First-principles data

formula  system  method  remark  final-state (screening) part of the Al 2p3/2 shift (relative to the substrate's own line) [eV]
partially F-terminated AlN(0001) (three F to every four top Al atoms)  surface Al atom (bonded to 3 N and F; 1.8 Å below the adsorbate-free surface's top heavy atom) beside reacted AlMe2Cl (split into C2H6Al (on Al and F) and Cl (on Al)), coverage 1.00 per nm²  r2SCAN ΔSCF on r2SCAN+rVV10 geometries  its lab check passed, but had no case like this; the slab has an unscreened polarization field; other products may be lower  0.28